Simulation summary

- buckled-dimer Si0.5Ge0.5(100)p(2×2) surface without adsorbates, surface Ge atom (bonded to 2 Si and Ge; level with the surface's top heavy atom; one of 2 alike): PBEsol ΔSCF on r²SCAN+rVV10 geometries (remark: one random arrangement of the alloy; a 3p hole stands in for the 3d one) Ge 3d5/2 core ionization energy (vacuum-level reference, calibrated using one measured peak) 33.45 eV, XPS chemical shift of Ge 3d5/2 from the substrate component -0.47 eV